Q: What does LDA (VWN) give for tetragonal TiNbN2 (P4/mmm)?
A: The density of states within about 0.4 eV of the Fermi energy is 0.450 states/eV per atom.

Q: What does PBEsol give for an orthorhombic Ta2WSi6(001) slab (C222) (13.0 Å thick)?
A: The electron work function is 4.1 eV.